When Y3Pd (Pnma) is calculated with r2SCAN, the magnetic moment is 0.18 μ_B/atom.
We ran r2SCAN on CrNiSi2 (P21) and found that its magnetic moment is 0.00 μ_B/atom.